Q: What does r2SCAN ΔSCF give for a Ti atom (bonded to 1 C at 1.95 Å and 5 N at 2.08 to 2.21 Å; bonded to the added C; in the electrode's outer plane) at interstitial C (2.1 Å into the monoclinic HfO2(010) from the electrode's outer plane) in a stack of m-phase HfO2(010) film between TiN(001) contacts (remark: atoms' shifts narrowly missed their lab check; one small model of the interface; the stack has a lower, rebuilt form; includes a wider rearrangement of the stack; atoms move off their sites)?
A: The XPS binding-energy shift of Ti 2p from the same atom's defect-free value is 0.34 eV.

Q: What does r²SCAN give for an O atom (bonded to 2 In and 1 Ga; to 3 In and 1 Ga without the defect; 3.21 Å from the defect) at an O vacancy (charge +2; the missing O was bonded to 4 In; nearest metals In at 2.2 Å, In at 2.4 Å, In at 2.7 Å, In at 2.7 Å and In at 3.3 Å) in a-In-Ga-O (cation ratio In:Ga = 3:1) (remark: such values missed their lab check; a learned potential made the glass; includes a lasting rearrangement of the glass)?
A: The electric quadrupole coupling constant C_Q of the O-17 nucleus is -4.20 MHz and the asymmetry parameter η of the electric field gradient tensor is 0.52.